Computed values

PET-OMat-S (machine-learned potential) gives NiAs-type AuSn (-0.5% [11-20] uniaxial strain) a lowest optical phonon at the zone centre (negative if imaginary) of 43.65 cm⁻¹.